Computed values

* Ta2Ti3C5 (Immm): PET-OMat-S (machine-learned potential) volume per atom 10.6 Å3/atom
* Fe3Si (P63/mmc), (0001) surface, 6.1 Å film: r2SCAN+SOC calculated bandgap energy 0.00 eV [experiment: bulk Fe3Si (Fm-3m): band gap 0 eV (metallic, no gap)]
* LaCoPdSb2 (P4/nmm), (110) surface, 9.0 Å film: MACE-MPA-0 (machine-learned potential) surface energy 0.79 J/m²
* Ca1 In2 Pd4, thin film exposing the (100) face, slab thickness of about 8 Å, indexed in the ordered cell, In atoms nearest the surface replaced with Pb: HSE06 calculated bandgap energy 0.00 eV
* dysprosium arsenate (I41/amd): HSE06 (remark: doubtful) calculated bandgap energy 5.20 eV
* gold: r2SCAN+SOC mean density of states in a window of roughly ±0.4 eV centred on E_F 0.318 states/eV per atom
* C2 Ge1 Ti4 Zn1(11-20) surface (P-6m2), 7.6 Å thick: r2SCAN electron work function 3.37 eV
* Fe1 Rb1 S2 (Immm), Ni_Fe, 1/8 substitution: r2SCAN substitutional energy 1.16 eV